formula	space group	case	functional	remark	effective mass of electrons [m_e]	experiment
reidite (ZrSiO$_{4}$)	I4$_{1}$/a, tetragonal	+1% biaxial strain in the (100) plane	DFT-PBEsol	doubtful	3.38	-
K6Si2O7	P21/c	+2.4% uniaxial strain along [010], other dimensions held	DFT (r2SCAN)	-	0.48	-
Sn$_{3}$HfO$_{8}$	I$\bar{4}$2m, tetragonal	-	GLLB-SC	-	0.29	-
Ag2LiScCl6	Fm-3m	at 1.5 GPa	DFT-PBE	-	0.36	-
AlAs	Pa-3	-	DFT (LDA)	doubtful: the gap is so narrow that the bands may be inverted	0.03	AlAs (F-43m): electron mass = 0.71 m_e (density-of-states, X minimum)
Sr$_{2}$SiMnO$_{6}$	P$\bar{3}$m1, trigonal	-	DFT-PBEsol	not the ground state	1.44	-
PbBr$_{2}$	P4$_{2}$/mnm, tetragonal	+1% biaxial strain in the (001) plane, other dimensions held	DFT-PBE	-	0.32	-
Al$_{4}$InSc$_{3}$N$_{8}$	R$\bar{3}$m, rhombohedral	-	rev-vdW-DF2	-	0.45	-
ZrGeO$_{4}$	Pmn2$_{1}$, orthorhombic	+3% biaxial strain in the (100) plane	DFT-PBE	-	0.35	-
TiZr$_{3}$O$_{8}$	Amm2, orthorhombic	-	DFT (LDA)	doubtful	1.26	-
InNa$_{5}$Se$_{2}$S$_{2}$	P2$_{1}$, monoclinic	-1% uniaxial strain along [001]	DFT-PBEsol	-	0.23	-
ScSbO$_{4}$	I$\bar{4}$, tetragonal	-	DFT (r2SCAN)	-	1.30	-
Mg$_{3}$P$_{2}$	P$\bar{3}$m1, trigonal	-	PBE+D3	-	0.34	-
Li$_{8}$SiGeO$_{8}$	Amm2, orthorhombic	-	DFT-PBEsol	-	0.63	-
GeHfO$_{4}$	Cmmm, orthorhombic	-	DFT-PBEsol	-	0.32	-
pyrochlore Y$_{2}$Ge$_{2}$O$_{7}$	Fd$\bar{3}$m, cubic	-	DFT (r2SCAN)	-	0.34	-
tetragonal TiPbO$_{3}$	-	+0.8% biaxial strain in the (110) plane	DFT (LDA)	doubtful	0.73	-
AlGaAsSb	R3m, rhombohedral	-	DFT-PBEsol	-	0.08	-
SnGeS$_{2}$	Pmn2$_{1}$, orthorhombic	+4.5% shear strain between [001] and [010]	rev-vdW-DF2	doubtful: the k-points may have missed a band edge, or a crossing of bands	0.30	-
InB$_{2}$N$_{3}$	P6$_{3}$/mcm, hexagonal	-	r2SCAN+rVV10	-	0.81	-
Mg3Zn5O8	Pm	+2% uniaxial strain along [001]	PW91	-	0.24	-
double perovskite ScKRb$_{2}$F$_{6}$	Fm$\bar{3}$m, cubic	-	DFT (r2SCAN)	-	0.53	-
Sc$_{4}$N$_{3}$F$_{3}$	C2, monoclinic	-	DFT (LDA)	-	1.88	-
ZnCdMg$_{4}$O$_{6}$	P$\bar{3}$m1, trigonal	+1% uniaxial strain along [11-20]	DFT-PBEsol	-	0.35	-
ZnCd$_{2}$MgS$_{4}$	P3m1, trigonal	-	DFT-PBE	-	0.18	-
MgCd2Zn5Se8	P3m1	-	DFT-PBE	-	0.09	-
Sn3GeO8	C2/m	-	DFT-PBEsol	-	0.18	-
Al$_{2}$BiScO$_{6}$	R3, rhombohedral	+0.8% uniaxial strain along [1-100]	DFT-PBE	-	0.64	-
rhombohedral ordered InGa0.5Al0.5O3	R3	-	DFT (LDA)	-	0.21	-
Pt$_{2}$Ti$_{2}$SiGe	P$\bar{4}$m2, tetragonal	-	DFT-PBE	doubtful	0.54	-
Al$_{3}$Ga$_{3}$P$_{5}$As	Pmm2, orthorhombic	-	DFT (LDA)	doubtful	0.18	-
WO3	P1	-2.25% biaxial strain in the (001) plane	DFT (r2SCAN)	doubtful	2.22	unstrained WO3 (P21/c): electron mass = 0.9 m_e (298 K, approximate value)